Relaxed structures from a DFT study of S on O's site next to interstitial Cu in HfO2 (P21/c); on the O site with 3 Hf at 2.04 to 2.14 Å

They can include metastable forms, forms that only their symmetry keeps from distorting, and reference structures, such as a clean host or a free molecule. Many lattices were held, and may come from another functional. Learned potentials proposed many of the starting structures, and made any amorphous part.

A supercell with the defect (1 Cu, 48 Hf, 95 O and 1 S atoms, charge -1), relaxed in r2SCAN:
145
Lattice="-4.2489 10.3633 -5.2169 4.2489 10.3633 5.2169 11.0918 -5.1816 -5.2374" pbc="T T T"
Hf 7.486 5.451 -8.88
O 6.055 6.577 -7.912
O 6.425 3.913 -7.671
O 6.668 9.043 -7.73
O 3.324 6.023 -7.068
O 8.47 6.094 -7.091
O 8.492 0.845 -7.023
O 8.483 11.241 -7.036
Hf 5.093 10.146 -6.75
Hf 4.994 4.972 -6.684
Hf 2.219 7.559 -6.384
Hf 7.368 2.445 -6.347
Hf 7.301 7.567 -6.301
O -1.088 8.441 -6.22
O 3.982 8.588 -6.082
O 9.02 -1.71 -6.034
O 3.853 3.464 -5.998
O 9.023 8.655 -6.029
O 8.918 3.692 -5.749
O 5.746 1.286 -5.373
O 10.832 1.281 -5.354
O 0.722 6.384 -5.395
O 10.849 11.636 -5.352
O 0.659 11.703 -5.368
O 10.801 -3.895 -5.344
O 5.749 6.433 -5.323
O 10.844 6.447 -5.329
O 5.72 11.609 -5.331
O 1.343 9.055 -5.213
O 6.188 3.924 -5.079
O 6.24 9.107 -5.107
O 8.073 1.716 -4.451
O 2.98 6.858 -4.451
O 8.07 6.878 -4.429
O -2.218 12.084 -4.373
O 2.929 12.054 -4.419
O 8.03 12.074 -4.431
Hf -0.307 7.946 -4.3
Cu -1.073 10.487 -4.341
Hf 9.73 -2.329 -4.154
Hf 4.66 2.785 -4.135
Hf 9.764 2.834 -4.092
Hf 4.646 7.984 -4.145
Hf 9.773 7.999 -4.14
Hf 4.631 13.145 -4.132
Hf -0.436 13.243 -4.123
Hf 9.722 13.174 -4.143
Hf 6.871 0.238 -3.743
Hf 11.975 0.229 -3.712
Hf 1.787 5.377 -3.717
Hf 6.873 5.388 -3.692
Hf 11.985 5.403 -3.705
Hf 1.684 10.539 -3.721
Hf 6.86 10.573 -3.695
Hf 12.029 10.593 -3.732
Hf 6.841 15.763 -3.734
O 8.522 14.675 -3.456
O 8.598 -0.833 -3.44
O 3.484 4.282 -3.4
O 3.455 9.468 -3.426
O 8.587 9.5 -3.433
O 3.471 14.658 -3.444
O 8.545 4.27 -3.305
S -2.21 8.677 -3.073
O 0.239 6.486 -2.752
O 10.442 11.716 -2.764
O 5.272 16.88 -2.768
O 5.316 1.322 -2.744
O 10.421 1.331 -2.716
O 5.308 6.513 -2.729
O 10.412 6.513 -2.736
O 5.29 11.682 -2.717
O 0.161 11.753 -2.691
O 5.826 -1.342 -2.573
O 0.699 3.827 -2.498
O 5.789 3.842 -2.49
O 10.903 3.856 -2.499
O 0.707 9.03 -2.461
O 5.782 9.034 -2.508
O 10.902 9.026 -2.527
O 0.678 14.231 -2.509
O 5.769 14.197 -2.503
O 2.501 16.372 -1.907
O 2.5 0.852 -1.773
O 7.633 0.873 -1.833
O 2.529 6.058 -1.818
O 7.614 6.07 -1.799
O 12.729 6.059 -1.821
O 2.479 11.232 -1.822
O 7.624 11.251 -1.82
Hf 9.36 10.177 -1.554
Hf 4.244 -0.245 -1.518
Hf -0.879 4.97 -1.533
Hf 4.229 4.964 -1.53
Hf 9.325 4.969 -1.506
Hf -0.884 10.143 -1.466
Hf 4.188 10.142 -1.543
Hf -0.891 15.341 -1.51
Hf 4.216 15.317 -1.548
Hf 1.314 2.373 -1.094
Hf 6.464 2.366 -1.107
Hf 11.536 2.37 -1.095
Hf 1.324 7.54 -1.103
Hf 6.441 7.577 -1.103
Hf 11.55 7.57 -1.114
Hf 1.329 12.745 -1.088
Hf 6.411 12.72 -1.084
Hf 1.36 17.855 -1.119
O 3.024 3.472 -0.786
O 8.15 3.469 -0.78
O 13.233 3.459 -0.835
O 3.039 8.637 -0.802
O 8.162 8.671 -0.836
O 3.044 13.821 -0.807
O 4.866 6.452 -0.128
O 9.979 6.461 -0.139
O 4.852 11.6 -0.112
O 0.249 3.938 0.111
O 5.353 3.946 0.098
O 10.453 3.919 0.098
O 0.252 9.104 0.126
O 5.356 9.106 0.106
O 10.48 9.132 0.064
O 0.251 14.293 0.109
O 5.349 14.259 0.117
O 0.163 19.497 0.095
O 2.248 16.955 0.566
O 2.072 6.894 0.801
O 7.187 6.924 0.776
O 12.27 6.93 0.793
O 2.075 12.063 0.792
O 7.17 12.071 0.808
Hf 3.791 7.988 1.079
Hf 8.906 8.013 1.058
Hf 3.794 13.155 1.092
Hf 6.021 5.412 1.479
Hf 6.008 10.562 1.526
O 2.602 4.324 1.812
O 2.606 9.483 1.808
O 7.738 9.519 1.772
O 2.599 14.597 1.853
O 4.436 6.511 2.485
O 4.436 11.685 2.509
O 4.931 9.019 2.718
Hf 3.348 10.129 3.691

A supercell with the defect (1 Cu, 96 Hf, 191 O and 1 S atoms, charge -1), relaxed in r2SCAN:
289
Lattice="11.9564 0 -10.4611 -14.476 -5.1816 -5.2033 -8.4978 10.3633 -10.4339" pbc="T T T"
Hf -10.118 5.385 -24.589
O -6.573 6.508 -23.612
O -11.201 3.838 -23.379
O -9.347 6.008 -22.708
O -4.262 6.059 -22.689
Hf -12.776 4.95 -22.421
Hf -7.638 4.95 -22.413
Hf -5.446 7.555 -21.96
O -8.826 3.448 -21.688
O -7.015 1.253 -20.99
O -12.02 6.376 -21.049
O -6.996 6.42 -20.993
O -1.908 6.438 -20.987
O -11.634 3.894 -20.759
O -6.515 3.915 -20.769
O -1.412 9.092 -20.781
O -9.812 1.721 -20.062
O -4.712 1.733 -20.071
O -9.775 6.877 -20.085
O -4.703 6.903 -20.059
O 0.409 6.904 -20.082
Hf -13.204 2.8 -19.779
Hf -8.083 2.799 -19.791
Hf -2.988 2.815 -19.801
Hf -2.987 7.989 -19.785
Hf 2.14 7.979 -19.815
Hf -5.876 0.217 -19.356
Hf -16.064 5.413 -19.359
Hf -10.958 5.378 -19.364
Hf -5.881 5.396 -19.356
Hf -0.784 5.408 -19.362
O -9.243 4.3 -19.069
O -4.152 4.323 -19.083
O 0.972 9.481 -19.127
O -14.396 4.239 -19.014
O -7.451 1.333 -18.376
O -2.377 1.35 -18.392
O -12.503 6.491 -18.401
O -7.44 6.516 -18.377
O -2.343 6.515 -18.376
O 2.777 6.519 -18.391
O -6.955 -1.332 -18.161
O -12.045 3.832 -18.153
O -6.938 3.841 -18.155
O -1.844 3.857 -18.165
O -1.844 9.021 -18.168
O -17.187 3.841 -18.146
O -5.143 0.86 -17.455
O -0.1 0.875 -17.472
O -10.219 6.042 -17.454
O -5.139 6.044 -17.453
O -0.026 6.053 -17.468
O 5.091 6.051 -17.474
O -10.248 0.863 -17.449
O -15.353 6.02 -17.427
Hf -8.523 -0.215 -17.174
Hf -3.411 -0.214 -17.193
Hf -18.729 4.993 -17.178
Hf -13.627 4.966 -17.18
Hf -8.511 4.962 -17.176
Hf -3.42 4.971 -17.181
Hf 1.697 4.972 -17.187
Hf -11.421 7.54 -16.755
Hf 3.918 7.559 -16.753
Hf -11.418 2.376 -16.738
Hf -6.307 2.372 -16.739
Hf -1.22 2.396 -16.747
Hf -6.31 7.564 -16.745
Hf -1.2 7.56 -16.748
O -4.585 -1.729 -16.489
O -9.689 3.449 -16.463
O -4.582 3.449 -16.47
O 0.526 3.456 -16.482
O -4.582 8.636 -16.473
O 0.527 8.637 -16.475
O -14.801 3.453 -16.441
O -2.771 -3.932 -15.789
O -12.99 1.26 -15.76
O -7.88 1.255 -15.76
O -2.772 1.26 -15.775
O 2.344 1.267 -15.762
O -7.872 6.436 -15.764
O -2.77 6.441 -15.771
O 2.353 6.425 -15.779
O -13.002 6.459 -15.763
O -2.278 -1.254 -15.58
O 2.839 3.924 -15.553
O -2.271 9.11 -15.552
O -7.383 -1.253 -15.549
O -17.606 3.942 -15.54
O -12.49 3.935 -15.541
O -7.383 3.925 -15.543
O -2.281 3.931 -15.548
O -7.389 9.102 -15.547
O -5.565 -3.453 -14.869
O -0.461 -3.464 -14.863
O -0.454 1.73 -14.861
O 4.675 1.702 -14.868
O -15.769 6.897 -14.852
O -0.45 6.89 -14.865
O -15.794 1.74 -14.831
O -10.681 1.726 -14.836
O -5.576 1.737 -14.835
O -10.679 6.902 -14.842
O -5.565 6.911 -14.845
Hf -8.952 -2.373 -14.564
Hf -3.844 -2.37 -14.582
Hf 1.273 -2.386 -14.578
Hf -19.173 2.814 -14.567
Hf -14.067 2.816 -14.562
Hf -8.956 2.803 -14.568
Hf -3.844 2.798 -14.566
Hf 1.267 2.805 -14.577
Hf 6.386 2.807 -14.581
Hf -8.959 7.987 -14.573
Hf -3.84 7.999 -14.571
Hf -1.627 0.205 -14.151
Hf -11.863 0.214 -14.129
Hf -6.732 0.206 -14.12
Hf 3.489 0.206 -14.129
Hf -16.954 5.417 -14.142
Hf -11.854 5.402 -14.129
Hf -6.737 5.402 -14.136
Hf -1.63 5.401 -14.138
Hf 3.487 5.396 -14.143
O -10.135 -0.864 -13.855
O 0.11 -0.857 -13.879
O -5.001 -0.839 -13.888
O -20.348 4.302 -13.85
O -10.127 4.319 -13.858
O -5.02 4.314 -13.855
O 0.092 4.314 -13.863
O 5.206 4.311 -13.866
O -5.016 9.51 -13.869
O -15.242 4.318 -13.841
O -3.182 -3.86 -13.197
O -13.432 1.333 -13.153
O -3.184 1.327 -13.17
O 1.923 1.336 -13.165
O 7.027 1.334 -13.165
O -8.308 6.515 -13.156
O -3.2 6.514 -13.164
O 1.917 6.509 -13.167
O -8.311 1.335 -13.143
O -13.416 6.504 -13.124
O -2.672 -1.353 -12.998
O -12.944 -1.338 -12.936
O -7.816 -1.342 -12.937
O 2.41 -1.341 -12.931
O -18.031 3.843 -12.929
O -12.931 3.845 -12.93
O -7.817 3.843 -12.935
O -2.71 3.847 -12.94
O 2.407 3.848 -12.945
O -7.818 9.026 -12.937
O -5.995 -4.367 -12.342
O -0.871 0.855 -12.254
O 9.342 0.862 -12.257
O -16.228 0.869 -12.22
O -11.125 0.865 -12.228
O -6 0.852 -12.207
O 4.225 0.879 -12.228
O -11.104 6.048 -12.233
O -5.997 6.048 -12.238
O -0.886 6.051 -12.242
Hf -14.506 -0.218 -11.957
Hf -9.404 -0.234 -11.963
Hf 0.851 -0.219 -11.97
Hf -9.384 4.973 -11.965
Hf -4.271 4.973 -11.967
Hf 0.841 4.97 -11.968
Hf -4.25 -0.246 -11.946
Hf 5.941 -0.218 -11.946
Hf -14.505 4.966 -11.949
Hf -7.139 -2.876 -11.552
Hf -2.001 -2.825 -11.593
Hf -17.402 2.377 -11.512
Hf -12.297 2.375 -11.522
Hf -7.187 2.375 -11.527
Hf -2.032 2.367 -11.546
Hf 3.05 2.382 -11.524
Hf 8.168 2.378 -11.545
Hf -12.286 7.549 -11.508
Hf -7.16 7.563 -11.524
Hf -2.053 7.571 -11.534
O -5.337 -1.927 -11.445
O -0.257 -1.777 -11.296
O -10.607 -1.728 -11.257
O -0.326 3.463 -11.252
O 4.778 3.462 -11.255
O -10.559 8.626 -11.253
O -5.441 8.65 -11.26
O 4.766 -1.723 -11.223
O -15.681 3.456 -11.238
O -10.579 3.475 -11.249
O -5.465 3.467 -11.234
O -3.583 1.345 -10.581
O 1.486 1.258 -10.554
O 6.595 1.266 -10.557
O -3.627 6.458 -10.558
O -8.747 -3.909 -10.544
O -13.872 1.263 -10.549
O -8.794 1.288 -10.54
O -8.738 6.437 -10.546
O -2.901 -1.312 -10.436
O -13.386 -1.254 -10.33
O 1.993 -1.253 -10.322
O -8.341 -1.228 -10.342
O -13.371 3.931 -10.317
O -8.256 3.93 -10.324
O 1.975 3.93 -10.335
O -3.139 3.966 -10.332
O -8.249 9.1 -10.331
O -6.253 -3.773 -9.87
O -11.572 -3.459 -9.625
Cu -5.333 0.114 -9.559
O -6.468 1.723 -9.593
O -1.319 1.714 -9.634
O 3.796 1.733 -9.627
O -11.574 1.753 -9.618
O -6.427 6.911 -9.629
Hf -4.552 -2.42 -9.523
Hf 0.404 -2.373 -9.36
Hf 0.386 2.795 -9.359
Hf -9.864 2.855 -9.353
Hf -14.936 -2.378 -9.343
Hf -9.875 -2.368 -9.341
Hf -4.679 2.878 -9.348
Hf 7.741 0.206 -8.963
Hf -12.756 0.229 -8.921
Hf -2.562 0.177 -8.941
Hf 2.621 0.217 -8.919
Hf -7.863 0.268 -8.86
Hf -7.613 5.408 -8.909
Hf -2.486 5.421 -8.917
O -11.073 -0.845 -8.651
O -16.115 -0.862 -8.634
O -0.781 -0.88 -8.649
O 4.347 -0.857 -8.642
O -11.008 4.347 -8.63
O -5.889 4.329 -8.632
O -0.777 4.321 -8.647
S -6.459 -1.685 -8.294
O -9.155 -3.826 -7.956
O 6.167 1.325 -7.957
O 1.044 1.331 -7.947
O -9.293 1.402 -7.892
O -4.087 1.394 -7.909
O -4.068 6.523 -7.939
O -13.813 -1.339 -7.719
O -3.54 -1.328 -7.681
O 1.541 -1.332 -7.72
O -8.685 3.866 -7.71
O -3.567 3.874 -7.72
O -8.925 -1.262 -7.65
O -6.877 0.909 -7.068
O -11.976 -4.312 -7.015
O -1.772 0.863 -7.031
O 3.358 0.861 -7.02
Hf -0.054 -0.22 -6.764
Hf -10.362 -0.194 -6.665
Hf -5.135 -0.225 -6.682
Hf 5.088 -0.21 -6.747
Hf -5.143 4.975 -6.731
Hf -13.172 -2.818 -6.299
Hf -7.978 -2.738 -6.324
Hf -8.043 2.386 -6.284
Hf -2.921 2.378 -6.305
Hf 2.167 2.366 -6.323
O -11.477 -1.724 -5.997
O -1.199 -1.735 -6.028
O -6.321 3.47 -6.011
O -1.206 3.455 -6.039
O -6.417 -1.505 -5.731
O -9.592 -3.899 -5.344
O 0.599 1.249 -5.337
O -4.498 1.261 -5.304
O -3.994 -1.261 -5.092
O -9.154 -1.246 -5.062
O -4.005 3.927 -5.105
O -2.187 1.728 -4.407
Hf -5.571 -2.354 -4.069
Hf -3.354 0.219 -3.684
Hf 1.748 0.207 -3.703
O -1.632 -0.865 -3.423
O -6.783 -0.9 -3.291
O 0.179 1.328 -2.728
O -4.427 -1.33 -2.477
Hf -0.893 -0.223 -1.526

A supercell with the defect (1 Cu, 95 Hf and 192 O atoms, charge -3), relaxed in r2SCAN:
288
Lattice="11.9564 0 -10.4611 -14.476 -5.1816 -5.2033 -8.4978 10.3633 -10.4339" pbc="T T T"
Hf -10.127 5.402 -24.577
O -6.579 6.509 -23.606
O -11.202 3.856 -23.378
O -4.274 6.035 -22.677
O -9.384 6.056 -22.678
Hf -12.772 4.967 -22.398
Hf -7.658 4.969 -22.403
Hf -5.439 7.557 -21.967
O -8.84 3.477 -21.696
O -7.067 1.299 -20.988
O -7.019 6.446 -20.989
O -1.904 6.433 -20.997
O -11.646 3.943 -20.766
O -6.522 3.941 -20.772
O -1.402 9.11 -20.775
O -4.72 1.72 -20.08
O -9.85 1.792 -20.052
O -9.824 6.921 -20.06
O -4.708 6.914 -20.062
O 0.406 6.91 -20.074
Hf -13.19 2.793 -19.791
Hf -8.089 2.805 -19.793
Hf -3.009 2.791 -19.803
Hf -2.98 7.994 -19.805
Hf 2.135 7.989 -19.807
Hf -5.931 0.143 -19.381
Hf -5.887 5.402 -19.354
Hf -0.77 5.392 -19.362
Hf -16.097 5.394 -19.34
Hf -10.989 5.401 -19.348
O -14.374 4.311 -19.076
O -9.258 4.345 -19.081
O -4.161 4.324 -19.086
O 0.962 9.503 -19.095
O -2.323 1.345 -18.392
O -7.445 1.373 -18.374
O -12.567 6.516 -18.369
O -7.453 6.53 -18.376
O -2.339 6.523 -18.388
O 2.768 6.53 -18.398
O -12.061 3.847 -18.153
O -6.951 3.867 -18.155
O -1.853 3.852 -18.166
O -1.841 9.031 -18.164
O -17.177 3.839 -18.146
O -6.78 -1.194 -18.016
O -5.084 0.923 -17.465
O -0.032 0.857 -17.465
O -0.028 6.044 -17.468
O -5.14 6.056 -17.457
O 5.088 6.059 -17.476
O -10.263 0.867 -17.425
O -15.364 6.028 -17.441
O -10.255 6.043 -17.446
Hf -8.511 -0.254 -17.234
Hf -3.422 -0.206 -17.203
Hf -18.748 4.964 -17.166
Hf -13.634 4.954 -17.173
Hf -8.528 4.967 -17.179
Hf -3.416 4.969 -17.189
Hf 1.716 4.961 -17.196
Hf -6.308 2.359 -16.762
Hf -1.194 2.378 -16.756
Hf -1.192 7.554 -16.757
Hf 3.924 7.555 -16.764
Hf -11.424 2.363 -16.743
Hf -11.435 7.556 -16.726
Hf -6.318 7.565 -16.743
O -4.551 -1.731 -16.468
O -14.81 3.444 -16.464
O -9.699 3.453 -16.469
O -4.594 3.476 -16.464
O 0.516 3.466 -16.486
O -4.585 8.636 -16.472
O 0.528 8.635 -16.487
O -2.752 -3.924 -15.771
O -12.997 1.249 -15.759
O -7.87 1.248 -15.769
O 2.232 1.233 -15.778
O -2.767 1.264 -15.776
O -12.991 6.407 -15.755
O -7.877 6.439 -15.767
O -2.767 6.442 -15.776
O 2.344 6.448 -15.795
O -2.254 -1.251 -15.551
O -2.277 3.934 -15.561
O 2.835 3.932 -15.574
O -2.273 9.107 -15.553
O -7.4 -1.279 -15.507
O -17.611 3.92 -15.533
O -12.504 3.913 -15.535
O -7.392 3.931 -15.545
O -7.39 9.106 -15.542
O -0.451 -3.45 -14.851
O 4.517 1.688 -14.894
O -0.457 6.914 -14.856
O -5.563 -3.453 -14.846
O -15.798 1.725 -14.839
O -10.689 1.734 -14.83
O -5.571 1.731 -14.841
O -0.474 1.749 -14.846
O -15.798 6.895 -14.83
O -10.674 6.891 -14.838
O -5.572 6.915 -14.841
Hf -8.961 -2.374 -14.561
Hf -3.842 -2.37 -14.586
Hf 1.272 -2.374 -14.583
Hf -14.072 2.796 -14.56
Hf -8.952 2.797 -14.578
Hf -3.848 2.809 -14.585
Hf 1.292 2.792 -14.601
Hf -8.967 7.999 -14.564
Hf -3.841 7.987 -14.576
Hf -19.185 2.804 -14.548
Hf 3.472 0.216 -14.156
Hf -11.857 0.214 -14.126
Hf -6.75 0.21 -14.143
Hf -1.626 0.223 -14.149
Hf -16.972 5.39 -14.117
Hf -11.855 5.387 -14.126
Hf -6.748 5.398 -14.136
Hf -1.619 5.392 -14.145
Hf 3.538 5.381 -14.141
Cu 5.995 2.632 -14
O -5.013 -0.855 -13.867
O 0.098 -0.856 -13.877
O -10.127 4.31 -13.854
O -5.017 4.329 -13.869
O 0.101 4.32 -13.878
O 5.251 4.437 -13.892
O -5.008 9.504 -13.866
O -10.133 -0.857 -13.844
O -20.351 4.332 -13.849
O -15.244 4.309 -13.847
O -3.199 -3.844 -13.162
O -8.316 1.333 -13.155
O -3.204 1.335 -13.167
O 1.897 1.331 -13.152
O -8.315 6.517 -13.156
O -3.199 6.513 -13.164
O 1.902 6.52 -13.164
O -13.421 1.335 -13.15
O 7.091 1.265 -13.077
O -13.427 6.496 -13.146
O -2.705 3.845 -12.959
O 2.414 3.837 -12.955
O 2.38 -1.361 -12.935
O -12.927 -1.337 -12.933
O -7.822 -1.335 -12.919
O -2.705 -1.334 -12.943
O -18.05 3.847 -12.918
O -12.932 3.839 -12.924
O -7.816 3.843 -12.94
O -7.809 9.027 -12.936
O 9.395 0.901 -12.26
O -6.003 -4.32 -12.232
O -6.013 0.845 -12.225
O 4.206 0.834 -12.224
O -16.224 0.858 -12.23
O -11.119 0.857 -12.219
O -0.894 0.854 -12.242
O -11.114 6.038 -12.226
O -6.01 6.036 -12.225
O -0.889 6.036 -12.243
Hf -4.276 -0.215 -11.965
Hf 0.839 -0.214 -11.971
Hf 5.971 -0.197 -11.983
Hf -9.387 4.959 -11.955
Hf -4.278 4.96 -11.97
Hf 0.85 4.96 -11.986
Hf -14.513 -0.231 -11.95
Hf -9.39 -0.217 -11.948
Hf -14.505 4.955 -11.946
Hf 8.157 2.394 -11.562
Hf -7.174 -2.806 -11.515
Hf -2.064 -2.801 -11.53
Hf -17.416 2.351 -11.498
Hf -12.288 2.37 -11.506
Hf -7.175 2.372 -11.523
Hf -2.061 2.376 -11.539
Hf 3.059 2.366 -11.537
Hf -2.06 7.546 -11.527
Hf -12.288 7.554 -11.517
Hf -7.177 7.561 -11.519
O -5.44 -1.741 -11.261
O -0.338 -1.726 -11.256
O 4.785 -1.745 -11.262
O -5.436 3.426 -11.287
O -0.329 3.447 -11.27
O -5.441 8.629 -11.259
O -10.554 -1.738 -11.244
O -15.684 3.446 -11.241
O -10.563 3.452 -11.241
O 4.762 3.454 -11.244
O -10.56 8.631 -11.246
O -3.629 -3.919 -10.553
O -3.629 1.261 -10.561
O -3.637 6.436 -10.554
O -8.742 -3.93 -10.535
O -13.86 1.251 -10.538
O -8.747 1.253 -10.544
O 1.477 1.253 -10.55
O 6.58 1.258 -10.525
O -8.744 6.434 -10.546
O -3.129 3.93 -10.365
O -13.338 -1.254 -10.32
O -8.25 -1.26 -10.318
O 1.975 -1.254 -10.33
O -3.138 -1.248 -10.33
O -13.376 3.92 -10.316
O -8.249 3.924 -10.333
O 1.973 3.925 -10.34
O -8.252 9.11 -10.323
O -11.541 -3.453 -9.61
O -6.43 -3.456 -9.619
O -11.546 1.732 -9.611
O -1.319 1.735 -9.643
O 3.779 1.732 -9.622
O -6.45 1.753 -9.612
O -6.453 6.952 -9.616
Hf -4.701 -2.368 -9.35
Hf 0.401 -2.365 -9.356
Hf -4.709 2.819 -9.357
Hf 0.404 2.81 -9.363
Hf -14.936 -2.366 -9.345
Hf -9.819 -2.372 -9.336
Hf -9.81 2.809 -9.33
Hf -12.719 0.216 -8.903
Hf -7.597 0.217 -8.898
Hf -2.499 0.24 -8.904
Hf 2.615 0.219 -8.919
Hf 7.734 0.228 -8.933
Hf -7.592 5.396 -8.901
Hf -2.506 5.387 -8.918
O -5.869 -0.863 -8.668
O -0.759 4.329 -8.662
O -5.83 4.401 -8.738
O -10.987 -0.854 -8.643
O -0.767 -0.855 -8.65
O 4.346 -0.859 -8.65
O -16.075 -0.837 -8.639
O -11.013 4.312 -8.636
O -4.078 1.334 -7.962
O -9.171 -3.852 -7.929
O -9.166 1.335 -7.932
O 1.052 1.34 -7.944
O 6.161 1.337 -7.933
O -4.047 6.528 -7.943
O -3.56 3.831 -7.787
O -13.78 -1.332 -7.705
O -8.68 -1.346 -7.712
O -3.559 -1.34 -7.716
O 1.54 -1.328 -7.721
O -8.704 3.867 -7.736
O -11.971 -4.322 -7
O -6.868 0.8 -7.011
O -1.746 0.877 -7.032
O 3.361 0.859 -7.017
Hf 5.089 -0.215 -6.75
Hf -10.245 -0.199 -6.729
Hf -5.121 -0.218 -6.724
Hf -0.051 -0.2 -6.747
Hf -5.125 4.924 -6.716
Hf -13.148 -2.798 -6.294
Hf -8.032 -2.807 -6.292
Hf -7.936 2.386 -6.262
Hf -2.991 2.4 -6.256
Hf 2.187 2.377 -6.309
O -6.303 3.444 -6.266
O -1.153 3.418 -6.054
O -6.3 -1.756 -6.027
O -11.418 -1.731 -6.024
O -1.202 -1.733 -6.034
O -4.369 1.127 -5.38
O -9.61 -3.934 -5.318
O 0.637 1.249 -5.332
O -3.816 4.044 -5.251
O -9.107 -1.274 -5.103
O -3.997 -1.326 -5.08
O -2.152 1.737 -4.393
Hf -5.572 -2.377 -4.113
Hf 1.757 0.217 -3.7
Hf -3.384 0.26 -3.706
O -6.746 -0.873 -3.408
O -1.633 -0.862 -3.424
O 0.206 1.338 -2.723
O -4.43 -1.364 -2.489
Hf -0.899 -0.207 -1.535
